formula, space group, case, theory, remark, result, measured
Al2 Fe5 V1, "R-3m, No. 166", -, BEEF-vdW, doubtful, density of states within about 0.2 eV of the Fermi energy 0.596 states/eV per atom; near-EF spin polarization 35.00 %; max. atomic spin moment ms 2.368 μ_B, -
S4 Te2 Ti3, "C2/m, No. 12", -, rVV10, -, density of states within about 0.2 eV of the Fermi energy 0.328 states/eV per atom, -
Ti6NiBi2, P-62m, -, PBEsol, -, density of states within about 0.2 eV of the Fermi energy 0.918 states/eV per atom; G_VRH 59.22 GPa; Young's modulus E in the Hill approximation 152.0 GPa; stiffness matrix element C11 198.2 GPa; stiffness matrix element C12 93.16 GPa; stiffness matrix element C13 80.81 GPa, -
Re3 S1 Se5, "Cm, No. 8", -, r²SCAN-L, -, density of states within about 0.2 eV of the Fermi energy 0.511 states/eV per atom, -
Au1 In1 Pd1, "I4mm, No. 107", -2.25% axial strain in the [001] direction, r²SCAN-L, -, density of states within about 0.2 eV of the Fermi energy 0.369 states/eV per atom; ⟨vF⟩ 10.25 10⁵ m/s; E(ε) − E(0) 2.036 meV/atom; tension-positive uniaxial stress -1.165 GPa, -
D022 VPt3, I4/mmm, +1.5% biaxial strain in the (100) plane, r2SCAN, -, density of states within about 0.2 eV of the Fermi energy 0.763 states/eV per atom; ⟨vF⟩ 4.014 10⁵ m/s; near-EF spin polarization 42.84 %; max. atomic spin moment ms 1.320 μ_B; E(ε) − E(0) 6.601 meV/atom; avg. in-plane stress (+ = tension) 4.690 GPa, "unstrained VPt3 (phase not stated): ordered moment 1 μB (for V, 1.7 K, atomically ordered)"
Ag2 Ba1 Pb1 S1 Se3, "Cm, No. 8", using the BaAg2GeSSe3 cell parameters, PBEsol, -, density of states within about 0.2 eV of the Fermi energy 0.543 states/eV per atom, -
Fe1 La3 Sn1, "P4mm, No. 99", -, M06-SX, -, density of states within about 0.2 eV of the Fermi energy 0.313 states/eV per atom, -
Fe1 Ga5 U1, "P4/mmm, No. 123", +2% axial strain in the [110] direction, r2SCAN, "doubtful: the run may have ended in a false, metastable or unconverged electronic or spin state", density of states within about 0.2 eV of the Fermi energy 0.801 states/eV per atom; near-EF spin polarization -21.41 %; max. atomic spin moment ms 1.403 μ_B, -
Al1 Ni1 W1, "Cmmm, No. 65", -, SG4, -, density of states within about 0.2 eV of the Fermi energy 0.628 states/eV per atom, -
Al1 Cu1 V1, "P4/nmm, No. 129", -, WC, -, density of states within about 0.2 eV of the Fermi energy 0.554 states/eV per atom, -
In1 Sr6 Zn1, "Cmmm, No. 65", -, PBEsol, -, density of states within about 0.2 eV of the Fermi energy 0.850 states/eV per atom, -
In1 Sc2 Se1, "R-3m, No. 166", -3% axial strain in the [11-20] direction, r2SCAN, -, density of states within about 0.2 eV of the Fermi energy 0.515 states/eV per atom; ⟨vF⟩ 4.166 10⁵ m/s; E(ε) − E(0) 4.906 meV/atom; tension-positive uniaxial stress -2.394 GPa, -
ordered InAs0.25Sb0.75, "R3m, No. 160", -, r2SCAN, -, density of states within about 0.2 eV of the Fermi energy 0.034 states/eV per atom, -
HfMnCoRh, F-43m, "+1% uniaxial strain along [001], other dimensions held", PBEsol, -, density of states within about 0.2 eV of the Fermi energy 0.527 states/eV per atom; ⟨vF⟩ 3.128 10⁵ m/s; near-EF spin polarization 12.20 %; max. atomic spin moment ms 3.443 μ_B; E(ε) − E(0) 0.884 meV/atom; tension-positive uniaxial stress 2.079 GPa, -
In1 S2 Sc4 Se1, "P2/m, No. 10", -, r²SCAN+rVV10, -, density of states within about 0.2 eV of the Fermi energy 0.457 states/eV per atom, -